Compound	Symmetry	System	Method	Remark	Result
hexagonal Pd2Si	#189	-	RPBE on rescaled r²SCAN geometries	not checked against measurements	bulk ballistic conductance per unit area along [1-210] at room temperature 0.359 ×10¹⁵ S/m²
hexagonal Co	#194	-	PBEsol	not checked against measurements	bulk ballistic conductance per unit area along [1-210] at room temperature 1.12 ×10¹⁵ S/m²
orthorhombic IrSi	#62	-	PBEsol + non-self-consistent spin-orbit coupling on rescaled r²SCAN geometries	not checked against measurements	bulk ballistic conductance per unit area along [100] at room temperature 0.193 ×10¹⁵ S/m²
tetragonal WSi2	#139	-	RPBE on rescaled r²SCAN geometries	not checked against measurements	bulk ballistic conductance per unit area along [001] at room temperature 0.142 ×10¹⁵ S/m²
cubic AlNi	#221	-	r2SCAN	not checked against measurements	bulk ballistic conductance per unit area along [110] at room temperature 1.03 ×10¹⁵ S/m²
RhAl	Pm-3m	-	PBEsol on rescaled r²SCAN geometries	not checked against measurements	bulk ballistic conductance per unit area along [10-1] at room temperature 0.423 ×10¹⁵ S/m²
cubic ScAl3	#221	-	RPBE on rescaled r²SCAN geometries	not checked against measurements	bulk ballistic conductance per unit area along [111] at room temperature 0.535 ×10¹⁵ S/m²
hexagonal Ru	#194	-	PBEsol + non-self-consistent spin-orbit coupling on rescaled r²SCAN geometries	not checked against measurements	bulk ballistic conductance per unit area along [10-10] at room temperature 1.41 ×10¹⁵ S/m²
cubic Ag	#225	-	RPBE on rescaled r²SCAN geometries	not checked against measurements	bulk ballistic conductance per unit area along [111] at room temperature 0.826 ×10¹⁵ S/m²
TiAl	P4/mmm	indices of the four-atom cell	RPBE on rescaled r²SCAN geometries	not checked against measurements	bulk ballistic conductance per unit area along [001] at room temperature 0.716 ×10¹⁵ S/m²
hexagonal VSi2	#180	-	r2SCAN	not checked against measurements	bulk ballistic conductance per unit area along [2-1-10] at room temperature 0.408 ×10¹⁵ S/m²
cubic Cu	#225	-	PBEsol on rescaled r²SCAN geometries	not checked against measurements	bulk ballistic conductance per unit area along [1-10] at room temperature 1.18 ×10¹⁵ S/m²
cubic NiSi2	#225	-	PBEsol on rescaled r²SCAN geometries	not checked against measurements	bulk ballistic conductance per unit area along [10-1] at room temperature 0.584 ×10¹⁵ S/m²
cubic AlRu	#221	-	PBEsol + non-self-consistent spin-orbit coupling on rescaled r²SCAN geometries	not checked against measurements	bulk ballistic conductance per unit area along [100] at room temperature 1.26 ×10¹⁵ S/m²
cubic AlIr	#221	-	r2SCAN	not checked against measurements	bulk ballistic conductance per unit area along [001] at room temperature 0.322 ×10¹⁵ S/m²
hexagonal MoP	#187	-	PBEsol + non-self-consistent spin-orbit coupling on rescaled r²SCAN geometries	not checked against measurements	bulk ballistic conductance per unit area along [1-100] at room temperature 0.619 ×10¹⁵ S/m²